Computed values

r2SCAN meta-GGA predicts that hexagonal MoPTc (P-62m) has a highest magnetic moment on any atom of 0.50 μB, a magnetic polarization J of 0.00 T, a Fermi-level spin polarization magnitude of 0.0 % and an energetic preference for ferromagnetism over the lowest-lying alternative ordering of -7 meV per magnetic atom.
r2SCAN meta-GGA gives orthorhombic CoLaSi₂ (Cmcm) an average volume per atom of 17.9 Å^3/atom.